Simulation summary

amorphous In-Ga-Zn oxide (In:Ga:Zn = 2:3:1), O atom (bonded to 1 In and 2 Ga at 1.82 to 2.25 Å), defect-free, quenched sample 3 by r2SCAN with semicore states (remark: such values missed their lab check; a learned potential made the glass) → C_Q (e²qQ/h) of ¹⁷O 5.53 MHz
amorphous Ga2O3, O atom (bonded to 3 Ga; 3.21 Å from the defect) at interstitial H (charge +1; as a hydroxyl; nearest metals Ga at 2.4 Å, Ga at 2.7 Å, Ga at 3.1 Å, Ga at 3.3 Å and Ga at 3.3 Å) by HSE06 on r2SCAN geometries (remark: such values missed their lab check; a learned potential made the glass) → C_Q (e²qQ/h) of ¹⁷O 6.98 MHz
a-InGaZnO (In:Ga:Zn = 1:1:4), O atom (bonded to 1 Ga and 2 Zn; 2.59 Å from the defect) at an O vacancy holding one H (charge -1; as H on metal; the missing O was bonded to 1 In and 2 Zn; nearest metals Zn at 1.6 Å, Zn at 1.8 Å, In at 1.8 Å, Zn at 2.8 Å and In at 2.9 Å) by LAK on r2SCAN geometries (remark: such values missed their lab check; a learned potential made the glass; metals trap two of the electrons, and in HSE06 such forms are almost never as stable as charge +1) → C_Q (e²qQ/h) of ¹⁷O 3.93 MHz
a-InZnO (In:Zn = 5:1), O atom (bonded to 4 In; 3.28 Å from the defect) at interstitial H (charge -1; as H on metal; nearest metals In at 1.7 Å, In at 2.5 Å, In at 3.1 Å, In at 3.3 Å and In at 3.4 Å) by HSE06 on r2SCAN geometries (remark: such values missed their lab check; a learned potential made the glass; usually not the lowest form at this charge; includes a lasting rearrangement of the glass) → C_Q (e²qQ/h) of ¹⁷O 1.71 MHz
a-InGaZnO (In:Ga:Zn = 5:1:6), O atom (bonded to 3 In and 1 Ga; 3.58 Å from the defect) at an O vacancy holding two H (charge 0; as two H on metals; the missing O was bonded to 1 In and 2 Zn; nearest metals Zn at 1.9 Å, In at 2.1 Å, Zn at 2.1 Å, Zn at 2.8 Å and Zn at 3.0 Å) by DFT (r2SCAN) (remark: such values missed their lab check; a learned potential made the glass; includes a lasting rearrangement of the glass) → C_Q (e²qQ/h) of ¹⁷O -1.78 MHz, quadrupolar asymmetry parameter η$_Q$ 0.61
amorphous In-Zn oxide (In:Zn = 1:2), O atom (bonded to 1 In and 3 Zn; 3.50 Å from the defect) at an O vacancy (charge +2; the missing O was bonded to 5 Zn; nearest metals Zn at 2.0 Å, Zn at 2.1 Å, Zn at 2.1 Å, Zn at 2.5 Å and Zn at 2.5 Å) by DFT (r2SCAN) (remark: such values missed their lab check; a learned potential made the glass; includes a lasting rearrangement of the glass) → C_Q (e²qQ/h) of ¹⁷O 1.82 MHz, quadrupolar asymmetry parameter η$_Q$ 0.64
a-InGaO (In:Ga = 1:5), O atom (bonded to 1 In and 2 Ga; 2.99 Å from the defect) at an O vacancy holding one H (charge +1; as H on metal; the missing O was bonded to 1 In and 2 Ga; nearest metals Ga at 1.8 Å, In at 2.3 Å, Ga at 3.0 Å, Ga at 3.6 Å and Ga at 3.7 Å) by LAK on r2SCAN geometries (remark: such values missed their lab check; a learned potential made the glass; includes a lasting rearrangement of the glass) → C_Q (e²qQ/h) of ¹⁷O 4.72 MHz
amorphous In-Ga-Zn oxide (In:Ga:Zn = 1:3:2), O atom (bonded to 1 In, 1 Ga and 2 Zn at 1.83 to 2.15 Å), defect-free, quenched sample 6 by LAK on r2SCAN geometries (remark: such values missed their lab check; a learned potential made the glass) → C_Q (e²qQ/h) of ¹⁷O -2.38 MHz